DFT results

When an isolated system of one neutral silicon atom and one neutral germanium atom (lowest electronic state found) is calculated with scalar-relativistic r2SCAN, the ΔE from the lowest to the next-lowest electronic configuration found at R = 1.8 Å is 0.16 eV and the ΔE from the lowest to the next-lowest electronic configuration found at R = 2 Å is 0.45 eV. We ran scalar-relativistic r2SCAN on an isolated system of one neutral nitrogen atom and one neutral scandium atom (lowest electronic state found) (remark: the basis may hold a barely bound electron too tightly) and found that its ΔE from the lowest to the next-lowest electronic configuration found at R = 0.5 Å is 0.19 eV.